{"formula": "amorphous In-Ga-Zn oxide (In:Ga:Zn = 2:1:1)", "case": "O atom (bonded to 2 In and 1 Zn; 3.17 Å from the defect) at an O vacancy (charge +2; the missing O was bonded to 2 In, 1 Ga and 1 Zn; nearest metals In at 2.1 Å, Ga at 2.4 Å, In at 2.7 Å, Zn at 2.7 Å and In at 3.5 Å)", "xc": "r2SCAN", "remark": "such values missed their lab check; a learned potential made the glass", "quadrupole coupling C_Q of ¹⁷O [MHz]": 5.76, "field-gradient asymmetry η": 0.44}
{"formula": "amorphous gallium-zinc oxide (1:2 Ga:Zn)", "case": "O atom (neighbours Zn at 1.89 Å (which has 4 O), Zn at 1.92 Å (4 O), Zn at 1.94 Å (3 O), Zn at 2.14 Å (4 O); 3.03 Å from the defect) at interstitial H (charge -1; as H on metal; nearest metals Zn at 1.6 Å, Zn at 2.0 Å, Zn at 2.7 Å, Zn at 2.9 Å and Zn at 3.0 Å)", "xc": "LAK on r2SCAN geometries", "remark": "such values missed their lab check; a learned potential made the glass; usually not the lowest form at this charge; includes a lasting rearrangement of the glass; the sign means little, as η is near 1", "quadrupole coupling C_Q of ¹⁷O [MHz]": -3.24, "field-gradient asymmetry η": 0.88}